Formula	Space group	Theory	Result
Sc2HfSe4	C2/m	r2SCAN	number of electrons in occupied 3d states per Sc atom 1.8; number of electrons in occupied 5d states per Hf atom 2.9; number of electrons in occupied 4p states per Se atom 4.7; occupied Se 4p band center relative to the Fermi level -4.31 eV
tetragonal Ca2 Ge4 Ir3 Mn1	No. 115	r2SCAN	enthalpy of formation -0.61 eV atom⁻¹
monoclinic K4W2O6S2·3H2O	No. 15	r2SCAN	computed energy gap 4.26 eV
ZnV3O7	P-1	r2SCAN+U	elastic stiffness C24 -17.6 GPa; elastic stiffness C25 5.1 GPa; elastic stiffness C26 -58.8 GPa; elastic stiffness C34 -21.3 GPa; elastic stiffness C35 -42.1 GPa; elastic stiffness C36 -1.8 GPa